{"formula": "Rb2LiAlH6", "sg": "Fm-3m", "case": "(110) surface, 8.4 Å film", "xc": "HISS", "calculated minimum vertical band gap [eV]": 3.421}
{"formula": "AlB2PAs2", "sg": "Imm2", "case": "(100) surface, 3.5 Å film", "xc": "HSE12s", "calculated minimum vertical band gap [eV]": 2.394}
{"formula": "CdZnSeTe", "sg": "Cc", "case": "(010) surface, 12.9 Å film", "xc": "DFT (PBEsol)", "calculated minimum vertical band gap [eV]": 1.357}
{"formula": "GaBN2", "sg": "P3m1", "case": "(11-20) surface, 4.3 Å film", "xc": "GLLB-SC", "calculated minimum vertical band gap [eV]": 3.614}
{"formula": "TeSe2", "sg": "R-3m", "case": "sheet, 5 layers", "xc": "PBEsol+D3(BJ)", "remark": "doubtful: the gap is so narrow that the bands may be crossed or inverted", "calculated minimum vertical band gap [eV]": 0.387}
{"formula": "Li1 N3 (11-20)", "sg": "R-3m", "case": "6.5 Å film", "xc": "HSE06 hybrid DFT", "calculated minimum vertical band gap [eV]": 5.554}
{"formula": "H1 La1 O1 (110)", "sg": "F-43m", "case": "7.9 Å film", "xc": "HSE12s", "calculated minimum vertical band gap [eV]": 4.324}
{"formula": "ScInS3", "sg": "Cmc21", "xc": "HSE06+D3", "calculated minimum vertical band gap [eV]": 2.914}
{"formula": "Al3 As1 Ga1 N3 (11-20)", "sg": "P3m1", "case": "4.9 Å film", "xc": "HSE06 hybrid DFT", "calculated minimum vertical band gap [eV]": 1.871}
{"formula": "Br6 Cd1 Sb1 Tl1 (11-20)", "sg": "P312", "case": "7.1 Å film", "xc": "HSE06 hybrid DFT", "calculated minimum vertical band gap [eV]": 4.101}
{"formula": "Cs2 Pd1 S2 (010)", "sg": "Immm", "case": "18.4 Å film", "xc": "r2SCAN meta-GGA", "calculated minimum vertical band gap [eV]": 0.883}
{"formula": "Na1 P1 (001)", "sg": "P212121", "case": "15.1 Å film", "xc": "r2SCAN+rVV10", "calculated minimum vertical band gap [eV]": 1.366}